Calculated properties

RuSi (space group Pm-3m), in shear on (123) along [-1-11], other stresses relaxed; r2SCAN (remark: past the first instability in r2SCAN); min. Ru-Ru distance at max. stress (neighbors defined at zero strain): 2.8 Å; longest Ru–Ru bond length at peak stress (bonds as defined in the unstrained crystal): 3.22 Å; min. Si-Si distance at max. stress (neighbors defined at zero strain): 2.8 Å; longest Si–Si bond length at peak stress (bonds as defined in the unstrained crystal): 3.22 Å; min. Ru-Si distance at max. stress (neighbors defined at zero strain): 2.43 Å; largest separation of initially neighbouring ruthenium and silicon atoms at the highest stress reached: 2.73 Å